MgPdSn (space group R-3m), (01-15) surface by DFT-r2SCAN => work function 4.14 eV
cubic TiSeS (space group No. 216) by r2SCAN+rVV10 => shear modulus of elasticity 30 GPa, E-modulus 77 GPa
tetragonal Cu₃In₃Se₂S₄ (space group No. 115) by DFT-HSE06 => computed bandgap 0.95 eV
tetragonal Sr₄Ta₃VO₁₂ (space group No. 128), (110) face by DFT-r2SCAN => surface formation energy 1.31 J/m^2